First-principles data

compound & symmetry & system & theory & result & expt. \\
\hline
Hf$_4$Nb$_4$ZnIn & Cmmm & - & HSE12s & electronic density of states near the Fermi level (within about 0.2 eV) 0.841 states/eV per atom & - \\
Co2GaGe & Fm-3m & - & DFT-HSE06 & elastic constant C$_{44}$ 34.63 GPa; highest spin moment of any atom 1.096 Bohr magnetons; ν (Hill average) 0.371; v$_L$ (polycrystal) 4.942 km/s; polycrystalline transverse sound velocity 2.236 km/s; Θ$_D$ (elastic) 328.9 K & - \\
Al$_2$Se$_2$Te & Immm & - & DFT-HSE06 & K$_0$ 55 GPa & - \\
SrPd$_2$P$_4$ & I4/mmm & - & mBEEF & electronic density of states near the Fermi level (within about 0.2 eV) 0.153 states/eV per atom & - \\
ordered In$_{0.75}$Ga$_{0.25}$Te$_{0.5}$S$_{0.5}$ & Cm & - & rVV10 & K$_0$ 25 GPa & - \\
CrRh2Sn & I4/mmm & +2% uniaxial strain along [110], other dimensions held & DFT-r2SCAN & magnetic moment 0.00 μB per atom & - \\
Nb$_3$C$_2$ & P4/mbm & - & AM05 & electronic density of states near the Fermi level (within about 0.2 eV) 0.437 states/eV per atom & - \\
Zn6SeS5 & P-62m & - & DFT-r2SCAN & V/N 16.8 Å3/atom & - \\
ordered Cs$_{0.5}$Rb$_{0.5}$AsH & Cm & - & DFT (LDA) & V/N 24.4 Å3/atom & - \\
GaAl$_2$As$_3$ & P3m1 & ε$_{biax}$ = +2% in the (10$\bar{1}$0) plane & DFT-r2SCAN & strain energy 8.638 meV/atom; avg. in-plane stress (+ = tension) 2.988 GPa & - \\
MnNi$_2$Ga & P4/mmm & - & r2SCAN-L & electronic density of states near the Fermi level (within about 0.2 eV) 0.404 states/eV per atom; mean carrier speed at the Fermi energy 4.614 10⁵ m/s; spin polarization P close to the Fermi level -31.19 %; highest spin moment of any atom 3.565 Bohr magnetons & MnNi2Ga (phase not stated): ordered moment 2.8 μB (for Mn, 100 K, polarised neutron diffraction) \\
Ti$_4$GaPb & P$\bar{6}$m2 & - & HSE03 & calculated band-gap energy 0.00 eV & - \\